Simulation summary

bare Si(100), with buckled dimers (p(2×2)), O atom (bonded to H and O) of intact adsorbed H2O2, coverage 0.85 per nm² by HSE06 ΔSCF on r²SCAN+rVV10 geometries (remark: not checked against measurements; at best metastable, as a reacted form is lower; less sure, as electrons probably drifted into a level that the hole pulls down) => O 1s XPS chemical shift vs. O bonded to both H and O in the free H2O2 molecule -2.99 eV
the gas-phase reaction Si(NCO)(OMe)3 → Si(OMe)3 + NCO by a collision-limit estimate on ωB97M-V//PBE0-D3(BJ) (remark: not checked against measurements) => upper bound on log10(k∞/s⁻¹) at 200 °C -41.3, upper bound on log10(k∞/s⁻¹) at 300 °C -30.9, upper bound on log10(k∞/s⁻¹) at 400 °C -23.6
ZrN (space group Fm-3m), Si randomly substituted for Zr, defect-to-lattice-site ratio 12.0:100, corresponding to 24% of the zirconium positions by DFT (PBEsol) (remark: the lattice partly rebuilt itself on relaxing) => smallest nearest-neighbour separation between silicon atoms 2.60 angstrom, closest Si···Zr contact 2.70 angstrom, closest Si···N contact 1.73 angstrom, smallest nearest-neighbour separation between zirconium atoms 2.91 angstrom, closest Zr···N contact 2.10 angstrom, smallest nearest-neighbour separation between nitrogen atoms 2.54 angstrom
amorphous In-Ga oxide (In:Ga = 3:1), O atom (neighbours In at 2.11 Å (which has 5 O), In at 2.12 Å (6 O), In at 2.21 Å (6 O), In at 2.45 Å (6 O)), defect-free, quenched sample 2, 1 eV broadening, energy scale calibrated to ZnO's measured peak by r²SCAN with half a core hole (remark: such values missed their lab check; a learned potential made the glass) => X-ray absorption onset E_onset at the O K edge (0.25 Mb criterion) 531.21 eV, centre of gravity of the oxygen K-edge X-ray absorption spectrum over 528–548 eV 538.28 eV, O K-edge XANES peak energy (peak 1 of 3) 533.3 eV, O K-edge XAS peak position (peak 2 of 3) 539.1 eV, O K-edge absorption peak energy (3rd of 3 peaks) 541.0 eV
O2_Se in free-standing monolayer 1T-ZrSe2 by rev-vdW-DF2 (remark: a shallow level, mostly set by the cell's size; depends on the cell's size; one charge is never the lowest in HSE06 (negative U); such values missed their lab check) => charge-state transition level (−1/−2) referenced to the VBM 0.41 eV, charge-state transition level (−1/−2) under the CBM 0.05 eV, vacuum-referenced (-1/-2) charge transition level -5.35 eV
gaseous CuCp(OH), name: (cyclopentadienyl)(hydroxo)copper by ωB97M-V//ωB97X-D3(BJ) => E(cation, optimized) − E(cation, neutral geometry) -0.20 eV, energy change of the anion on optimisation from the neutral geometry to a rearranged minimum -0.40 eV
amorphous In-Ga-Zn oxide (In:Ga:Zn = 4:1:1), O atom (bonded to 3 In and 1 Zn; 3.16 Å from the defect) at an O vacancy holding one H (charge +1; as H on metal; the missing O was bonded to 3 In and 1 Ga; nearest metals In at 2.2 Å, In at 2.2 Å, In at 2.3 Å, Ga at 2.4 Å and In at 3.1 Å) by LAK on r²SCAN geometries (remark: such values missed their lab check; a learned potential made the glass) => C_Q (e²qQ/h) of ¹⁷O 2.57 MHz
CC(O)CHCO_ads on cobalt (0001) by RPBE//rev-vdW-DF2 (remark: the same calculation in rev-vdW-DF2 missed its lab check) => ΔEf (vs. CH4(g), H2O(g), H2(g)) 8.24 eV